Calculated properties

Compound	Space group	Theory	Total magnetic moment per atom [μB/atom]
MnPt3Se8	No. 12	r2SCAN+rVV10	0.26